Computed values

Ag$_{8}$VTi$_{5}$ (Cmmm, No. 65), (001) in-plane biaxial strain of -1.2% by PBEsol (remark: not the ground state) -> longest Ti–neighbour distance in the first coordination sphere 3.268 Å, lattice strain perpendicular to the (001) planes 0.712 %
D019 InNi$_{3}$, external pressure of 4 GPa by PBEsol+DMFT -> long-time d-shell moment in the paramagnet (maximum over sites) 0.171 μB, largest instantaneous d-shell magnetic moment 0.999 μB, m*/m$_{band}$ 1.819
cadmium diarsenide (CdAs$_{2}$) (I4$_{1}$22, No. 98), (110) in-plane biaxial strain of +2% by HSE06 -> mean atomic volume 26.2 Å³/atom
Pb$_{2}$Au$_{5}$Ca (Immm, No. 71) by r2SCAN -> mean atomic volume 23.4 Å³/atom